crystal	case	functional	remark	initial-state O 1s binding-energy shift (relative to its element's mean in the defect-free film) [eV]	initial-state O 1s binding-energy shift (relative to the same atom without the defect) [eV]
InGaZnO4 with an amorphous structure	O atom (bonded to 1 In, 1 Ga and 1 Zn; 2.62 Å from the defect) at interstitial H (charge +1; as a hydroxyl; nearest metals In at 2.6 Å, In at 2.7 Å, Ga at 3.0 Å, Ga at 3.0 Å and Zn at 3.4 Å)	r²SCAN	not checked against measurements; a learned potential made the glass; without the cell's charged background, about 0.2 eV higher per unit of positive charge; with the core hole its sign may differ	-0.19	-0.01